First-principles data

transition state of the gas-phase ligand exchange ScCp3 + Al(CH3)3 → Sc(CH3)Cp2 + Al(CH3)2Cp, reaction step 1 of 2 on the singlet potential energy surface
functional: ωB97X-D3(BJ)
Sc–C distance (bond broken in the reaction): 2.56 angstrom
MBO(Sc–C) for the bond broken during the reaction: 1.34
Al–C distance (bond broken in the reaction): 1.97 angstrom
MBO(Al–C) for the bond broken during the reaction: 1.00
separation of the scandium and carbon atoms between which the reaction forms a bond: 3.17 angstrom
Mayer bond index of the Sc-C bond that the reaction creates: 0.13

gaseous Sc(iPr)Cl2
functional: PBE0-D3(BJ)
d(Sc-C), centre to ligand: 2.122 angstrom
d(Sc-Cl), centre to ligand: 2.305 angstrom
IAO net atomic charge on the central scandium atom: 1.29 e
q(Sc) of the central atom from Bader analysis: 1.91 e

the reactant complex of the gas-phase ligand exchange Sc(MeCp)3 + AlH3 → ScH(MeCp)2 + AlH2(MeCp), singlet
functional: ωB97X-D3(BJ)
Sc–C distance (bond broken in the reaction): 2.47 angstrom
MBO(Sc–C) for the bond broken during the reaction: 1.01
Al–H distance (bond broken in the reaction): 1.60 angstrom
MBO(Al–H) for the bond broken during the reaction: 0.95
separation of the scandium and hydrogen atoms between which the reaction forms a bond: 5.41 angstrom
Mayer bond index of the Sc-H bond that the reaction creates: 0.00

gaseous ScMe2⁻, singlet, anion of: dimethylscandium
functional: ωB97X-D3(BJ)
r(Sc-C) (center to ligand): 2.226 angstrom
∠C–Sc–C: 118 deg

gaseous ScMe3
functional: PBE0-D3(BJ)
d(Sc-C), centre to ligand: 2.185 angstrom
IAO net atomic charge on the central scandium atom: 1.49 e
q(Sc) of the central atom from Bader analysis: 1.93 e